At the HSE06 hybrid DFT level, melt-quenched amorphous (SiO2)0.65(SrO)0.35 (remark: a learned potential made the glass) shows a calculated gap with tail states of 5.370 eV.

At the HSE06 hybrid DFT level, melt-quenched amorphous (SiO2)0.953(Sc2O3)0.047 (remark: a learned potential made the glass) shows a calculated gap with tail states of 6.225 eV.

At the HSE06 hybrid DFT level, amorphous Si71Ta29 oxynitride with 23% N (remark: a learned potential made the glass) shows a calculated gap with tail states of 3.850 eV.

According to r2SCAN meta-GGA, melt-quenched amorphous Si0.79Al0.21O1.048N0.564 (remark: a learned potential made the glass) has a calculated gap with tail states of 3.571 eV.

According to HSE06 hybrid DFT, glassy Si<sub>0.61</sub>La<sub>0.22</sub>Y<sub>0.17</sub>O<sub>x</sub>N<sub>y</sub> (N/(N+O) = 0.37) (remark: a learned potential made the glass) has a calculated gap with tail states of 4.162 eV.

At the HSE06 hybrid DFT level, melt-quenched amorphous (SiO2)0.742(Sc2O3)0.151(Al2O3)0.107 (remark: a learned potential made the glass) shows a calculated gap with tail states of 5.746 eV.

According to HSE06 hybrid DFT, amorphous Si69La31 oxide (remark: a learned potential made the glass) has a calculated gap with tail states of 5.927 eV.

According to HSE06 hybrid DFT, melt-quenched amorphous Si0.74La0.26O1.431N0.293 (remark: a learned potential made the glass) has a calculated gap with tail states of 4.785 eV.